Formula & Case & Theory & Remark & Result \\
\hline
the reaction CH3C(O)O* → CH2C(O)O* + H* on Cu(111) & - & rev-vdW-DF2 & - & C-H bond length in the transition state (breaking bond) 1.78 Å; ν$_{imag}$ of the transition state (magnitude, slab frozen) 779 cm⁻¹; net QTAIM charge on the adsorbate in the transition state -0.95 e; ZPE correction to E$_a$,fwd -0.20 eV \\
amorphous HfO$_2$ with a surface OH density of 6.7 nm⁻² & surface Hf atom (bonded to 6 O, and to Br of the adsorbate; 3.1 Å below the adsorbate-free surface's top heavy atom) beside intact adsorbed HfBr4, adsorbate coverage of 0.84 per nm² & r²SCAN+rVV10 & one small patch, and a learned potential made the glass & smallest bonded Hf–O distance 2.04 Å; maximum bond distance r$_{max}$(Hf–O) 2.22 Å; surface–adsorbate Hf–Br bond length 2.97 Å \\